[MACE-MPA-0 (machine-learned potential)] tetragonal ordered Sn0.5Ge0.5O2 (space group I-4m2), periodic 1/1 multilayer: cell volume per atom = 12.6 Å3/atom
[HSE06] orthorhombic PtZr (space group Cmcm) (remark: doubtful: it includes the strain energy of another functional's geometry): E_form = -1.27 eV atom⁻¹; vs experiment: formation enthalpy = -190 kJ/mol
[HSE06] monoclinic Ca3Sr3SeTeS4 (space group C2), periodic 2/2 multilayer: calculated band gap = 2.91 eV
[AFQMC] orthorhombic digallium triselenide: atomization energy per atom = 3.450 eV atom⁻¹; vs experiment: Ga2Se3 (phase not stated): cohesive energy = 3.37 eV per atom (heats of formation)